Computed values

1. gaseous Ir(PH3)⁻, triplet, anion of: (phosphine)iridium: ωB97X-D3(BJ) (remark: a ground state's spin is unsure) Ir–P separation 2.121 Å
2. gaseous Ir(PH3)⁺, triplet, cation of: (phosphine)iridium: ωB97X-D3(BJ) Ir–P separation 2.209 Å